Simulation summary

Q: What does r²SCAN give for AuPd2In (space group No. 123) (remark: without LO-TO splitting)?
A: The highest phonon wavenumber at q = 0 (without LO–TO splitting) is 179 1/cm.

Q: What does r²SCAN give for YSH (space group P63/mmc) (-1% biaxial strain in the (11-20) plane) (remark: without LO-TO splitting)?
A: The highest phonon wavenumber at q = 0 (without LO–TO splitting) is 1221 1/cm.

Q: What does HSE give for V5Ni (space group No. 65) (remark: without LO-TO splitting)?
A: The highest phonon wavenumber at q = 0 (without LO–TO splitting) is 311 1/cm.

Task: estimate the r²SCAN result for BaCu2O2 (space group I41/amd) (remark: without LO-TO splitting).
Answer: highest phonon wavenumber at q = 0 (without LO–TO splitting) 612 1/cm

Q: What does PET-OMat-S (machine-learned potential) give for BaCdSn2Se4 (space group No. 12) (remark: without LO-TO splitting)?
A: The highest phonon wavenumber at q = 0 (without LO–TO splitting) is 173 1/cm.

Q: What does r²SCAN give for Pt3RhCu2Al6 (space group No. 107) ((001) in-plane biaxial strain of +2%) (remark: without LO-TO splitting)?
A: The highest phonon wavenumber at q = 0 (without LO–TO splitting) is 349 1/cm.

Task: estimate the PET-OMat-S (machine-learned potential) result for Na2CaMgAs2 (space group P-4m2) (remark: without LO-TO splitting).
Answer: highest phonon wavenumber at q = 0 (without LO–TO splitting) 262 1/cm

Task: estimate the GGA-PBEsol result for Cd5ZnSeS3Te2 (space group No. 8) ((010) in-plane biaxial strain of -2%) (remark: without LO-TO splitting).
Answer: highest phonon wavenumber at q = 0 (without LO–TO splitting) 303 1/cm

Task: estimate the r²SCAN result for SrCo2In2 (space group I4/mmm) (remark: without LO-TO splitting).
Answer: highest phonon wavenumber at q = 0 (without LO–TO splitting) 294 1/cm

Q: What does SevenNet-0 (machine-learned potential) give for Ca2ZnIn3 (space group No. 8) (remark: without LO-TO splitting)?
A: The highest phonon wavenumber at q = 0 (without LO–TO splitting) is 140 1/cm.

Q: What does PET-OMat-S (machine-learned potential) give for ScRuNiSn (space group No. 216) (remark: without LO-TO splitting)?
A: The highest phonon wavenumber at q = 0 (without LO–TO splitting) is 237 1/cm.

Task: estimate the GGA-PBEsol result for In6AlP7 (space group No. 160) (remark: without LO-TO splitting).
Answer: highest phonon wavenumber at q = 0 (without LO–TO splitting) 433 1/cm

Task: estimate the PET-OMat-S (machine-learned potential) result for Ag2CuAl9 (space group No. 164) (remark: without LO-TO splitting).
Answer: highest phonon wavenumber at q = 0 (without LO–TO splitting) 306 1/cm

Q: What does HSE give for Mg2ScPd2 (space group No. 12) (remark: without LO-TO splitting)?
A: The highest phonon wavenumber at q = 0 (without LO–TO splitting) is 275 1/cm.

Q: What does r²SCAN give for BeMgSn2P4 (space group No. 121) (remark: without LO-TO splitting)?
A: The highest phonon wavenumber at q = 0 (without LO–TO splitting) is 529 1/cm.

Q: What does r²SCAN give for Mg2SnGeN4 (space group Pmn21) (-0.5% uniaxial strain along [100]) (remark: without LO-TO splitting)?
A: The highest phonon wavenumber at q = 0 (without LO–TO splitting) is 732 1/cm.